DFT results

revTPSS predicts that a sheet of GeSe has an electron affinity of 3.29 eV.
SCAN predicts that KAgI2 (potassium diiodoargentate) (space group P-3m1) has a mean electron effective mass of 0.26 electron masses.
DFT (PBE) predicts that InAl3P2As2 (space group Pmm2) ((010) biaxial strain, ε = +3%) has a mean electron effective mass of 0.11 electron masses.
WC predicts that SnGe (space group P6_3mc) ((11-20) biaxial strain, ε = +1.2%) has a calculated band gap of 0.00 eV.
SevenNet-l3i5 (machine-learned potential) predicts that SnH2 (space group I4/mmm) (remark: doubtful) has a volume of 13.1 Å³ per atom.
DFT (r2SCAN) predicts that fcc iridium (space group Fm-3m) (under 15 GPa) has a lattice constant a of 3.807 Å, a density of 23.14 g/cm³, a mean distance to the nearest neighbour of 2.692 Å, a shortest distance from Ir to its first shell of neighbours of 2.692 Å, a longest distance from Ir to its first shell of neighbours of 2.692 Å and a change in volume of -3.559 %. In the lab, Ir (cubic, Fm-3m) at ambient pressure shows a density of 22.5 g/cm³. In the lab, Ir (fcc, Fm-3m) at ambient pressure shows a = 3.83 Å (298 K).
rVV10 predicts that WMoSb2Cl2 (space group P-6m2) has a density of states within about 0.2 eV of the Fermi level of 0.906 states/eV per atom, a spin polarisation near the Fermi level of 19.34 % and a largest spin moment on one atom of 0.395 μB.
SevenNet-0+D3(BJ) (machine-learned potential) predicts that MoSeTe (space group R3m) has a bulk modulus of 53 GPa.
MACE-MPA-0+D3(BJ) (machine-learned potential) gives Mg4Se3Te (space group Cm) a formation energy of -1.13 eV per atom.
DFT (PBEsol) gives Ni2CoAl (space group P3m1) (under 2.5 GPa) a volume of 11.0 Å³ per atom.
revPBE gives TiNbAlC (space group P-6m2) (ordered P-6m2 structure with 33% unlike-atom pairs) a calculated band gap of 0.00 eV.
DFT (PBEsol) predicts that HgPbO3 (space group R32) ((0001) biaxial strain, ε = +1%) (remark: doubtful) has a density of states within about 0.2 eV of the Fermi level of 0.165 states/eV per atom.